Calculated properties

## aminated m-HfO2(001) (3.8 bridging NH2, 3.8 bridging OH per nm²) with adsorbed W(CO)6, coverage 0.95 per nm², reacted: WC6H2NO6 (with NH2 from the surface, on Hf)
rev-vdW-DF2//r²SCAN+rVV10 results
remark: not checked against measurements; the surface is metastable, as it has a lower form; other products may be lower
reactive adsorption energy from the gas (negative if exothermic): -0.70 eV